DFT results

cubic Ti4CN3 in #221 by r2SCAN+rVV10 => formation energy -1.82 eV per atom
RbNaF2 in P4/mmm by LDA (remark: doubtful) => hole mass (harmonic mean over directions) 1.880 m_e
Hf3TiC4 in R-3m, (11-20) surface, 4.8 Å film by LDA => density of states within about 0.2 eV of the Fermi level 0.487 states/eV per atom
Li2TaNbO6 in R3, neutral Nb vacancy, 40-atom cell by PBE => mean outward shift of the defect site's first shell of neighbours 0.291 Å, largest shift of a host atom 0.843 Å